bcc Mo Σ5 (210)[001] symmetrical tilt grain boundary with F impurity (A = 0.89 nm² per solute) was studied in r2SCAN (remark: not checked against measurements), where its surface segregation energy from a substitutional site in bulk Mo, solute at its most stable site on either fracture surface (negative if bound) equals -5.96 eV.